Calculated properties

formula, symmetry, system, functional, remark, result
F-43m GaSb host with magnesium incorporated at 1.56% of the gallium lattice positions (2.7×10²⁰ cm⁻³), -, "periodic neutral dopants, pristine r2SCAN+rVV10 cell", r2SCAN meta-GGA, not checked against measurements, calculated change in the band gap from the dopants' lattice strain alone -0.016 eV
gaseous TeH(NiPr2), -, name: (diisopropylamido)hydridotellurium, ωB97M-V without VV10//ωB97X-D3(BJ), -, dipole moment 1.09 D
"Hf(NEtMe)4 adsorbed on chlorinated monoclinic HfO2(-111), with 2.3 terminal Cl and 6.9 bridging Cl per nm²", -, "non-dissociative adsorption, θ = 0.76 nm⁻²", ωB97M-V//r²SCAN+rVV10, not checked against measurements, adsorption energy (negative if bound) -1.01 eV
the reaction Ni(CH2CHCH2)2* → Ni(CH2CHCH2)(CH2CHCH)* + H* on Ni/Si-terminated NiSi(010) (axes b < a < c), -, -, RPBE//rev-vdW-DF2, this method puts whole depositions too far uphill, reaction energy (each species adsorbed separately) -0.04 eV
isolated Ir adatom on graphene under 1.5% biaxial tensile strain, -, -, rev-vdW-DF2, the same calculation in r2SCAN+rVV10 missed its lab check on barriers, hopping diffusion barrier in the easiest direction 0.015 eV
reactant complex of the gas-phase protolysis MoO2(acac)2 + N2H4 → MoO2(NH2NH)(acac) + Hacac, -, "singlet; Hacac: acetylacetone (enol), acac: acetylacetonate", ωB97M-V//ωB97X-D3(BJ), not checked against measurements, enthalpy at 298 K relative to the separated reactants -34.2 kJ/mol
amorphous oxide of In and Ga in the atomic ratio 2:1, -, "O atom (of a hydroxyl; neighbours In at 2.12 Å (which has 6 O), In at 2.17 Å (6 O), In at 2.34 Å (6 O); H at 0.998 Å; 1.0 Å from the defect) at interstitial H (charge +1; as a hydroxyl; nearest metals In at 2.4 Å, In at 2.4 Å, In at 2.7 Å, Ga at 2.7 Å and Ga at 2.9 Å)", r2SCAN meta-GGA, "not checked against measurements; a learned potential made the glass; without the cell's charged background, about 0.2 eV higher per unit of positive charge; with the core hole its sign may differ", initial-state O 1s binding-energy shift (relative to its element's mean in the defect-free film) 0.91 eV; initial-state O 1s binding-energy shift (relative to the same atom without the defect) 1.21 eV
amorphous oxide with a metal composition of In:Ga:Zn = 1:3:6, -, "O atom (bonded to 1 In, 1 Ga and 2 Zn; 3.52 Å from the defect) (the higher in coupling of 2 such) at interstitial H (charge +1; as a hydroxyl; nearest metals Ga at 2.4 Å, Ga at 2.5 Å, Zn at 2.8 Å, In at 3.4 Å and Zn at 3.5 Å)", LAK on r²SCAN geometries, such values missed their lab check; a learned potential made the glass, quadrupole coupling C_Q of ¹⁷O -1.91 MHz
the reaction HCl* → Cl* + H* on Si-terminated tetragonal WSi2(112) precovered with 8.0 Cl per nm², -, 1.24 nm² cell, rev-vdW-DF2, this method missed its lab check on clean surfaces' barriers; the layer has a lower arrangement that the search missed; the surface itself rearranges; counts from the reactant's rearranged layer; may include a further rebuilding of the surface, "energy of the transition state relative to the gas-phase reactant 0.33 eV; energy of the transition state less that on the clean surface, both relative to the gas 0.40 eV"
reaction Ir(MeCp)(cod)* → Ir(cyclo[CCH2CH2CHCHCH2CH2CH])(MeCp)* + H* on Ir(211) precovered with 7.7 NH per nm², -, "1.82 nm² cell, cod: 1,5-cyclooctadiene", RPBE//rev-vdW-DF2, any barrier to entering the layer is left out; DFT didn't follow the whole path, energy of the transition state relative to the gas-phase reactant 4.26 eV
bare α-Al2O3(0001), -, "etch step SF6(g) → 3 F (each on 1 Al) + SF3 (near the surface, with no covalent bond to it), where the SF3 is held as a cation (SF6 breaking its S-F bond), 1.37 nm² cell", transition-state theory on HSE06-D3(BJ)//r²SCAN+rVV10, not checked against measurements; a spin crossing wasn't calculated; the saddle may be that of another motion, "log10 of the rate of crossing the barrier in s⁻¹ (from the gas at 1 Torr, per free site, 25 °C) -16.2; log10 of the rate of crossing the barrier in s⁻¹ (from the gas at 1 Torr, per free site, 250 °C) -7.5; log10 of the rate of crossing the barrier in s⁻¹ (from the gas at 1 Torr, per free site, 600 °C) -2.6; log10 of the rate constant of crossing the barrier in s⁻¹ (from the adsorbed state, 25 °C) -11.7; log10 of the rate constant of crossing the barrier in s⁻¹ (from the adsorbed state, 250 °C) -0.5; log10 of the rate constant of crossing the barrier in s⁻¹ (from the adsorbed state, 600 °C) 5.6"
"fluorinated wurtzite ZnO(10-10), with 11.9 F per nm²", -, "Mo atom (bonded to 6 F, and to O of the surface) of intact adsorbed MoF6, coverage 0.75 per nm²", HSE06 ΔSCF on r²SCAN+rVV10 geometries, "not checked against measurements; the surface is metastable, as it has a lower form; partly dissociated, with a bond stretched by over 18%; at best metastable, as a reacted form is lower; a bond of the surface opens; less sure, as electrons probably drifted into a level that the hole pulls down; less sure for a transition metal in a compound", core-level Mo 3d5/2 binding-energy shift (relative to Mo bonded to 6 F in gaseous MoF6) -2.52 eV
(2×1)-reconstructed Si0.5Ge0.5(100) surface with each dimer atom terminated by one hydrogen atom, -, "etch step (*Ge)(*Si)(*SiH)Ge(OH) + H2O(g) → (*Ge)(*SiH)Ge(OH)2 + *SiH (H2O breaking the Ge-Si back bond), initial d(Ge–O) = 1.81 Å, d(Ge–Si) = 2.40 and 2.48 Å, d(Ge–Ge) = 2.45 Å at the reacting Ge, cleaved bond 2.40 Å, cell area 1.22 nm²", rev-vdW-DF2//r²SCAN+rVV10, r2SCAN+rVV10 missed its lab check on barriers; one random arrangement of the alloy, activation barrier (from the adsorbed state) 1.73 eV; transition-state energy (relative to the separated reactants) 1.27 eV; reverse barrier 1.00 eV
amorphous CaMgSi2O6, -, "reaction Ca-O + HF → Ca-F + H-O of one molecule with one Ca-O bond, at one 2.36 Å bond picked as typical, with the attacked Ca bonded to 6 O, and the leaving O to 1 Si, 1 Mg and 1 Ca at angles of 104° and 129° to the bond, before the molecule comes", r²SCAN+rVV10, a learned potential made the glass, Bader charge of the attacked Ca 1.66 e; Bader charge of the leaving O -1.61 e
GaP, -, "substitutional zinc impurity at the gallium site paired with a phosphorus-site vacancy (ZnGa–VP), charge +1, spin 1/2, about C3v symmetry, nucleus: P with 4 Ga at 2.36 Å, 5.8 Å from the atom with the most spin, mean of 3 alike", r²SCAN on HSE06 geometries, this charge is never the stable one, net spin on the atom (in its Voronoi cell) 0.009 electrons
amorphous oxide with a metal composition of In:Ga:Zn = 5:1:3, -, "In atom (bonded to 6 O; 2.63 Å from the defect) at interstitial H (charge +1; as a hydroxyl; nearest metals In at 2.6 Å, In at 2.6 Å, In at 2.7 Å, In at 2.7 Å and In at 2.8 Å)", LAK on r²SCAN geometries, "such values missed their lab check, which had only other elements; a learned potential made the glass", quadrupole coupling C_Q of ¹¹⁵In -177 MHz
wurtzite Al0.67Sc0.33N with Zn on 4.17% of the cation sites and O on 4.17% of the anion sites, -, "zero stress, one Al30Sc16Zn2N46O2 SQS supercell, coherent switching path through the planar layered-hexagonal structure", DFT (PBEsol), -, spontaneous polarization (half the charge switched along c) 102.8 μC/cm²
TiTaN2, No. 141, "fluorine diffusing interstitially, approximately isotropic, value for the fastest direction", r²SCAN+rVV10 + harmonic transition-state theory on rescaled r²SCAN geometries and vibrations, "not checked against measurements; the real crystal is probably full of vacancies, unlike this ideal one; most of the impurity would be trapped at vacancies, so a measured diffusivity would be lower", log10 of the diffusivity in m²/s (100 °C) -20.6; log10 of the diffusivity in m²/s (400 °C) -14.5; log10 of the diffusivity in m²/s (800 °C) -11.6; activation energy of diffusion (Arrhenius slope at 400 °C) 1.04 eV; log10 of the diffusion prefactor D0 in m²/s (400 °C) -6.7
amorphous In-Ga oxide (In:Ga = 1:1), -, "H atom (neighbours Ga at 1.55 Å (which has 4 O), In at 2.02 Å (6 O); nearest O at 2.23 and 2.39 Å) at interstitial H (charge -1; as H on metal; nearest metals Ga at 1.5 Å, In at 2.0 Å, In at 2.8 Å, Ga at 3.1 Å and In at 3.5 Å)", HSE06 on r²SCAN geometries, "such values missed their lab check, which had only other elements; a learned potential made the glass; usually not the lowest form at this charge", quadrupole coupling C_Q of ²H 0.104 MHz; field-gradient asymmetry η 0.10
"Ru(0001), with a quarter layer of O in hcp hollows (2×2)", -, "band of the torsion of CH3 bonded to N (3 modes per cell) at the reacting site after the step Hf(NMe2)4 → Hf(NMe2)3* + NMe2*, 1.0 nm² cell", r²SCAN+rVV10, such values missed their lab check in r2SCAN+rVV10; the product may have lower forms, harmonic wavenumber (intensity-weighted mean) 330 cm-1; harmonic wavenumber with D in place of H 284 cm-1
Hf(NH2)(HF)F3 on Hf/N-terminated HfN(100), -, -, r²SCAN+rVV10//rev-vdW-DF2, "the same calculation in rev-vdW-DF2 missed its lab check; some starts fell apart, so it may be short-lived", "formation energy (against Hf(s), HF(g), NH3(g) and H2(g)) -10.43 eV"
W-O bond breaking by HF(aq) in WO3 modeled as a WO2(OH)-OWO2OH cluster, -, "1 further explicit water, 1 mol/L etchant, metal-first pathway (the new group binds the metal first)", ωB97M-V/SMD//B3LYP-D4, "this method missed its lab check; includes the metal's uptake of water; the metal may hold too few waters; forms with a further bridge, which can be much lower, were left out", "Gibbs energy of the reactant complex relative to the separated reactants (25 °C) 16.0 kJ/mol; Gibbs energy of the first transition state relative to the separated reactants (W-F forms and H transfer, 25 °C) 21.2 kJ/mol; Gibbs energy of the intermediate relative to the separated reactants (with the bond whole and a new group other than water on the metal, 25 °C) -38.0 kJ/mol; Gibbs energy of the product complex relative to the separated reactants (25 °C) 3.6 kJ/mol"
0°-aligned GaS bilayer with one layer shifting laterally from AbbA BccB to AbbA CaaC registry, -, "anion sites in capitals, lowest plane first, at a biaxial strain of -2%", rev-vdW-DF2, not checked against measurements, energy of a shear domain wall (Frenkel-Kontorova model) 0.681 eV/nm; energy of a tensile domain wall (Frenkel-Kontorova model) 1.120 eV/nm; width of a tensile domain wall (Frenkel-Kontorova model) 7.54 nm
amorphous oxide of Ga and Zn in the atomic ratio 1:2, -, "O atom (bonded to 1 Ga and 2 Zn; 3.47 Å from the defect) at interstitial H (charge -1; as H on metal; nearest metals Zn at 1.6 Å, Zn at 1.7 Å, Ga at 2.5 Å, Zn at 2.9 Å and Zn at 2.9 Å)", HSE06 on r²SCAN geometries, such values missed their lab check; a learned potential made the glass; usually not the lowest form at this charge; includes a lasting rearrangement of the glass, quadrupole coupling C_Q of ¹⁷O 4.94 MHz